Simulation summary

| crystal | symmetry | system | method | energy relative to the unstrained cell [meV/atom] | mean in-plane stress, positive in tension [GPa] |
|---|---|---|---|---|---|
| Y4FeRuCo2 | Pm, No. 6 | -0.75% biaxial strain in the (010) plane | MACE-MPA-0 (machine-learned potential) | 0.814 | -0.822 |